First-principles data

[optB88-vdW] cubic silicon diphosphide (001) surface, 5.7 Å film (remark: doubtful: it includes the strain energy of another functional's geometry): surface energy = 0.60 J/m2
[BLYP] Rh (Fm-3m), (311) surface, 9.1 Å film: surface energy = 1.83 J/m2
[MACE-MPA-0 (machine-learned potential)] wurtzite cadmium sulfide (101̄0) surface (No. 186), 14.6 Å film: surface energy = 0.30 J/m2
[PET-MAD-S 1.6 (machine-learned potential)] rutile HfO2 (P42/mnm), (100) surface, 7.3 Å film: surface energy = 1.60 J/m2
[RPBE] monoclinic Ni₂GeSi (010) surface (No. 11), 6.8 Å film (remark: doubtful: it includes the strain energy of another functional's geometry): surface energy = 1.54 J/m2
[DFT-PBEsol] orthorhombic NiPdGeSi (110) surface (No. 25), 9.3 Å film: surface energy = 0.91 J/m2
[DFT (LDA)] tetragonal RhLi₄H₄ (001) surface (No. 87), 4.1 Å film: surface energy = 0.90 J/m2
[DFT-r2SCAN] rock salt tin selenide (110) surface (No. 225), 6.4 Å film (remark: doubtful: it includes the strain energy of another functional's geometry): surface energy = 0.50 J/m2